Within r²SCAN, GdPdAl in P-62m is found to have a mean density of states in a window of roughly ±0.2 eV centred on E<sub>F</sub> of 0.608 states/eV per atom, a near-E<sub>F</sub> spin polarization of 7.02 % and a maximum spin magnetic moment on a single atom of 6.884 μ_B.
The (0001) surface plane of hexagonal MgNi<sub>3</sub> in P6<sub>3</sub>/mmc (film thickness 8.2 Å) was studied in GGA-PBEsol, where its mean density of states in a window of roughly ±0.2 eV centred on E<sub>F</sub> equals 1.200 states/eV per atom, its near-E<sub>F</sub> spin polarization equals -58.04 %, its maximum spin magnetic moment on a single atom equals 0.480 μ_B, its spin-orbit-induced magnetic anisotropy energy (positive for an easy axis) equals -0.028 meV/atom, its MCA energy per film area (positive: easy axis, negative: easy plane) equals -0.313 mJ/m² and its orbital moment m<sub>orb</sub> of the most strongly magnetic element equals 0.037 μ_B.
A (10-10)-cut slab of AuInZr (~12 Å thick, indexed on the ordered crystal's axes) was studied in r²SCAN, where its mean density of states in a window of roughly ±0.2 eV centred on E<sub>F</sub> equals 0.705 states/eV per atom.
Within WC, the (001) surface of Sr8Ag in I4/mmm (4.4 Å film) (remark: doubtful) is found to have a mean density of states in a window of roughly ±0.2 eV centred on E<sub>F</sub> of 0.747 states/eV per atom.
Zr2IrP in P21/m was studied in LDA, where its mean density of states in a window of roughly ±0.2 eV centred on E<sub>F</sub> equals 0.730 states/eV per atom.
The (110) surface plane of tetragonal NbTi<sub>2</sub>Zn<sub>3</sub> in P4/mmm (film thickness 7.9 Å) was studied in r²SCAN+D3(BJ), where its mean density of states in a window of roughly ±0.2 eV centred on E<sub>F</sub> equals 1.046 states/eV per atom.
Within vdW-DF2, a (001)-cut slab of Ca<sub>3</sub>In<sub>2</sub>Mg<sub>2</sub> (thickness: approx. 10 Å, indexing: ordered cell, substitution: Ba for outermost Ca) is found to have a mean density of states in a window of roughly ±0.2 eV centred on E<sub>F</sub> of 0.757 states/eV per atom.
Within GGA-PBEsol, the (110) surface of W4Rh5Zn in P4/mmm (7.8 Å film) (remark: doubtful) is found to have a mean density of states in a window of roughly ±0.2 eV centred on E<sub>F</sub> of 0.974 states/eV per atom.
tetragonal NbRh in P4/mmm was studied in TM, where its mean density of states in a window of roughly ±0.2 eV centred on E<sub>F</sub> equals 0.827 states/eV per atom and its mean carrier speed at the Fermi energy equals 6.062 10⁵ m/s.
Within HSE12, the (110) surface plane of tetragonal InIr<sub>2</sub>W in P4/mmm (film thickness 16.1 Å) is found to have a mean density of states in a window of roughly ±0.2 eV centred on E<sub>F</sub> of 0.343 states/eV per atom.
The (100) surface of Rb3O4F in I4/mmm (6.1 Å film) was studied in HSE06, where its mean density of states in a window of roughly ±0.2 eV centred on E<sub>F</sub> equals 0.506 states/eV per atom.
Within r²SCAN+SOC, the (010) surface of NbV2W3Mo6 in Cmmm (4.7 Å film) is found to have a mean density of states in a window of roughly ±0.2 eV centred on E<sub>F</sub> of 1.358 states/eV per atom.
The (11-20) surface plane of rhombohedral Ag<sub>4</sub>Al<sub>3</sub> in R-3m (film thickness 7.2 Å) was studied in r²SCAN, where its mean density of states in a window of roughly ±0.2 eV centred on E<sub>F</sub> equals 0.310 states/eV per atom.
Within LDA, the (100) surface plane of monoclinic Ga<sub>2</sub>Mn<sub>3</sub>Zn<sub>2</sub> in C2/m (film thickness 13.4 Å) is found to have a mean density of states in a window of roughly ±0.2 eV centred on E<sub>F</sub> of 0.759 states/eV per atom, a near-E<sub>F</sub> spin polarization of -36.56 % and a maximum spin magnetic moment on a single atom of 3.292 μ_B.
The (11-20) surface plane of rhombohedral F<sub>6</sub>KPt in R-3m (film thickness 3.8 Å) was studied in GGA-PBEsol, where its mean density of states in a window of roughly ±0.2 eV centred on E<sub>F</sub> equals 1.800 states/eV per atom.
Within r²SCAN, a (010)-cut slab of InPt<sub>2</sub>Y (~9 Å thick, indexed on the ordered crystal's axes) is found to have a mean density of states in a window of roughly ±0.2 eV centred on E<sub>F</sub> of 0.431 states/eV per atom.